Simulation summary

- Ni (Fm-3m), (001) surface, 8.7 Å film: GGA-PBEsol density of states within about 0.2 eV of the Fermi energy 1.674 states/eV per atom, spin polarisation of the electronic states near the Fermi level -80.87 %, largest single-site spin moment (m_max) 0.788 μ_B
- TiP (P6_3/mmc): DFT-LDA density of states within about 0.2 eV of the Fermi energy 0.358 states/eV per atom